Computed values

r2SCAN meta-GGA predicts that kyanite (Al2SiO5) has a net moment of 0.00 μB per atom.

r2SCANh gives NaTlRhMo2O3(PO4)3 in P21/m (remark: the magnetic order is undecided) a net moment of 0.09 μB per atom.

r2SCAN meta-GGA gives SrTiCu in I4/mmm a net moment of 0.06 μB per atom.

r2SCAN meta-GGA predicts that Cu3IrO5 in P2/m has a net moment of 0.02 μB per atom.